{"compound": "Ti3Co5P4", "space_group": "Pm", "method": "r2SCAN", "number of 3d electrons per titanium atom in filled states": 3.1, "centroid of the occupied Ti 3d PDOS (EF = 0) [eV]": -2.57, "number of 3d electrons per cobalt atom in filled states": 7.9, "centroid of the occupied Co 3d PDOS (EF = 0) [eV]": -2.34, "number of 3p electrons per phosphorus atom in filled states": 3.8, "centroid of the occupied P 3p PDOS (EF = 0) [eV]": -5.37}